Simulation summary

[DFT-r2SCAN] Y₂MgPt₄Zn₃ (P4̄m2): electrons per atom (filled shells, Y 4d) = 2.1, band centre from the Fermi level (filled shells, Y 4d) = -2.87 eV, electrons per atom (filled shells, Pt 5d) = 9.2, band centre from the Fermi level (filled shells, Pt 5d) = -3.40 eV, electrons per atom (filled shells, Zn 3d) = 10, band centre from the Fermi level (filled shells, Zn 3d) = -7.38 eV
[DFT-r2SCAN] W₂NiB₂ (Immm): permittivity at 633 nm (ε1) = 6.4, permittivity at 633 nm (ε2) = 23
[DFT-r2SCAN] YSc₄O (Cmcm): bulk modulus = 67 GPa
[DFT-r2SCAN] V₃CP (Pnma): nearest neighbours (V–C) = 1.95 Å, nearest neighbours (V–P) = 2.40 Å